Computed values

[rSCAN] ordered Mg0.75Zn0.25O (space group Pmmm), (100) in-plane biaxial strain of -1%: ΔE vs. the undeformed cell = 2.502 meV per atom, ⟨σ∥⟩ (tension positive) = -4.084 GPa
[r2SCAN] W2Ru5Ni (space group Amm2), (001) in-plane biaxial strain of -2% (remark: doubtful): ΔE vs. the undeformed cell = 21.79 meV per atom
[Stillinger-Weber (force field)] Hg2Cd3Se4Te (space group Imm2), (100) in-plane biaxial strain of -2%: ΔE vs. the undeformed cell = 6.444 meV per atom, ⟨σ∥⟩ (tension positive) = -1.800 GPa
[PBEsol] KNaTa2O6 (space group Amm2), (001) in-plane biaxial strain of +3%: ΔE vs. the undeformed cell = 25.28 meV per atom, ⟨σ∥⟩ (tension positive) = 10.54 GPa
[r2SCAN] wolframite-type gallium tantalate, (001) in-plane biaxial strain of +2%: ΔE vs. the undeformed cell = 9.525 meV per atom, ⟨σ∥⟩ (tension positive) = 6.926 GPa
[PBEsol] Y2C3N6 (space group C2/m), +2% uniaxial strain along [010], other dimensions held: ΔE vs. the undeformed cell = 1.813 meV per atom, uniaxial tensile stress (negative in compression) = 2.547 GPa
[PET-MAD-S 1.6 (machine-learned potential)] SrTaNO2 (space group Pmc21), under uniaxial strain of -2% in the [010] direction: ΔE vs. the undeformed cell = 3.800 meV per atom, uniaxial tensile stress (negative in compression) = -4.495 GPa
[PBEsol] In5AlP4Sb2 (space group Cm), under uniaxial strain of -1% in the [010] direction: ΔE vs. the undeformed cell = 0.693 meV per atom, uniaxial tensile stress (negative in compression) = -0.802 GPa
[PET-OMat-S (machine-learned potential)] Ni3Cu3Ga2 (space group Pmmm), (010) biaxial strain, ε∥ = +3%, ε⊥ = 0: ΔE vs. the undeformed cell = 20.80 meV per atom, ⟨σ∥⟩ (tension positive) = 8.748 GPa
[r2SCAN] V8Au (space group I4/mmm), uniaxially strained by +2% along [001], zero transverse strain (remark: doubtful): ΔE vs. the undeformed cell = 4.529 meV per atom
[EAM (force field)] Pt2NiAgCo8 (space group P2/m), under uniaxial strain of -2% in the [010] direction: ΔE vs. the undeformed cell = 0.992 meV per atom, uniaxial tensile stress (negative in compression) = -1.237 GPa
[MACE-MPA-0 (machine-learned potential)] ordered Sn0.6Si0.4 (space group R-3m), (0001) in-plane biaxial strain of +2%: ΔE vs. the undeformed cell = 6.296 meV per atom, ⟨σ∥⟩ (tension positive) = 1.673 GPa
[r2SCAN] HfSi4C4Sn (space group Cm), (001) in-plane biaxial strain of -1.5%: ΔE vs. the undeformed cell = 6.183 meV per atom, ⟨σ∥⟩ (tension positive) = -4.759 GPa
[PET-OMAD-S (machine-learned potential)] alpha-V2O5 (space group Pmmn), +2.25% shear strain between [010] and [001]: ΔE vs. the undeformed cell = 0.602 meV per atom, shearing stress (τ) = 0.640 GPa
[PBEsol] PbCd2STe2 (space group Imm2), +1.5% biaxial strain in the (001) plane: ΔE vs. the undeformed cell = 1.287 meV per atom, ⟨σ∥⟩ (tension positive) = 0.405 GPa
[r2SCAN] MgZnSc4Se8 (space group F-43m), (001) in-plane biaxial strain of -0.5%: ΔE vs. the undeformed cell = 0.326 meV per atom, ⟨σ∥⟩ (tension positive) = -0.397 GPa
[MACE-MPA-0 (machine-learned potential)] BaSbAs (space group P21/m), under uniaxial strain of +1% in the [001] direction: ΔE vs. the undeformed cell = 0.457 meV per atom, uniaxial tensile stress (negative in compression) = 0.446 GPa
[MACE-MPA-0 (machine-learned potential)] TaV2Rh3Ni6 (space group C2/m), (100) biaxial strain, ε∥ = +4.5%, ε⊥ = 0: ΔE vs. the undeformed cell = 77.89 meV per atom, ⟨σ∥⟩ (tension positive) = 19.49 GPa
[r2SCAN] dichromium carbide (space group Fddd), (001) biaxial strain, ε∥ = -4.5%, ε⊥ = 0 (remark: doubtful): ΔE vs. the undeformed cell = 103.2 meV per atom
[r2SCAN] ZnAl2SnN4 (space group Pm), -1% biaxial strain in the (001) plane: ΔE vs. the undeformed cell = 2.846 meV per atom, ⟨σ∥⟩ (tension positive) = -3.693 GPa
[PBEsol] monoclinic BaBiO3 (space group C2/m), +1.5% uniaxial strain along [001]: ΔE vs. the undeformed cell = 1.719 meV per atom, uniaxial tensile stress (negative in compression) = 2.272 GPa
[mBEEF] Al2PAs (space group R3m), -1.6% biaxial strain in the (10-10) plane: ΔE vs. the undeformed cell = 6.344 meV per atom, ⟨σ∥⟩ (tension positive) = -2.942 GPa
[PET-MAD-S 1.6 (machine-learned potential)] NbCo2NiSi5 (space group P3m1), uniaxially strained by +1.5% along [1-100], zero transverse strain: ΔE vs. the undeformed cell = 2.725 meV per atom, uniaxial tensile stress (negative in compression) = 4.202 GPa
[PET-MAD-S 1.6+D3(BJ) (machine-learned potential)] InAl3P2SbAs (space group Cm), (100) biaxial strain, ε∥ = +2%, ε⊥ = 0: ΔE vs. the undeformed cell = 9.351 meV per atom, ⟨σ∥⟩ (tension positive) = 3.008 GPa